Crystal & Symmetry & Case & Method & Result & measured \\
\hline
Ni$_2$NbO$_5$ & #9 & - & r²SCAN+U & density 5.85 g/cm³; energy above competing phases 77 meV/atom & - \\
Ga$_2$B & #204 & - & r²SCAN & volume 16 Å³ per atom & - \\
LiMnGaF$_6$ & #150 & - & HSE06 & calculated band gap 5.4 eV & - \\
Mn$_2$Ga & #139 & - & r²SCAN & largest atomic moment 3.68 μB; magnetisation 0.00 T; size of the spin polarisation at Fermi level 0.00 %; lead of parallel spins over the best other order -22.8 meV per magnetic atom & Mn2Ga (phase not stated): saturation magnetisation 0.59 T (298 K) \\
AgZrO3 & P21 & - & r²SCAN & volume 12 Å³ per atom & - \\
B$_2$O$_3$ & #9 & - & r²SCAN & density 3.22 g/cm³; energy above competing phases 88 meV/atom; cohesive energy 6.64 eV/atom & B2O3 (amorphous): density 1.8 g/cm³; B2O3 (phase not stated): cohesive energy 6.18 eV per atom \\
MgAl$_3$GeN$_5$ & #4 & - & r²SCAN & volume 11 Å³ per atom & - \\
Ti7Mn8AlH2 & P4/mmm & double counting: fixed, bands: r2scan, kelvin: 600 & r²SCAN+DMFT at 600 K with a fixed double counting, paramagnetic & paramagnet's gap by DMFT 0.0 eV; paramagnet's largest lasting local moment along one axis by DMFT 1.19 μB; largest instantaneous local moment along one axis by DMFT 2.23 μB & - \\